{"compound": "BiIn17Al6O36", "space_group": "P1", "method": "r2SCAN", "magnetization M [μB per atom]": 0.00}
{"compound": "orthorhombic Er4Pd3Cu", "space_group": "Pmm2, #25", "method": "r2SCAN", "remark": "4f moments left out", "magnetization M [μB per atom]": 0.00}
{"compound": "monoclinic CdSbO2F", "space_group": "P2_1/c, #14", "method": "r2SCAN+rVV10", "magnetization M [μB per atom]": 0.00}
{"compound": "tetragonal CrBe15Si16As32", "space_group": "I-4, #82", "method": "r2SCAN", "magnetization M [μB per atom]": 0.06}
{"compound": "MAB phase Mn2AlB2", "space_group": "Cmmm, #65", "method": "r2SCAN", "magnetization M [μB per atom]": 0.00}
{"compound": "hexagonal BaNi2In9", "space_group": "P6/mmm, #191", "method": "r2SCAN+rVV10", "magnetization M [μB per atom]": 0.00}
{"compound": "tetragonal Ta2Te", "space_group": "P4/nmm, #129", "method": "vdW-DF3-opt2", "magnetization M [μB per atom]": 0.00}
{"compound": "triclinic Zn16TcSi15O48", "space_group": "P1, #1", "method": "PBE0", "remark": "the magnetic order is undecided", "magnetization M [μB per atom]": 0.04}
{"compound": "trigonal FeGa15Si16O48", "space_group": "P31m, #157", "method": "r2SCAN", "remark": "the magnetic order is undecided", "magnetization M [μB per atom]": 0.06}
{"compound": "orthorhombic ErCoC2", "space_group": "Amm2, #38", "method": "r2SCAN", "remark": "4f moments left out", "magnetization M [μB per atom]": 0.00}
{"compound": "monoclinic Sc2NiGe", "space_group": "P2_1/m, #11", "method": "r2SCAN+rVV10", "magnetization M [μB per atom]": 0.00}
{"compound": "orthorhombic TiGa", "space_group": "Pnma, #62", "method": "r2SCAN", "magnetization M [μB per atom]": 0.00}
{"compound": "TiP2S6", "space_group": "Fdd2", "method": "r2SCAN+rVV10", "magnetization M [μB per atom]": 0.00}
{"compound": "orthorhombic SrNi3B", "space_group": "Imma, #74", "method": "r2SCAN", "magnetization M [μB per atom]": 0.00}
{"compound": "cubic Ba2IrO6", "space_group": "Fm-3m, #225", "method": "r2SCAN", "magnetization M [μB per atom]": 0.09}
{"compound": "hexagonal CaAcIn", "space_group": "P6_3/mmc, #194", "method": "r2SCAN", "magnetization M [μB per atom]": 0.00}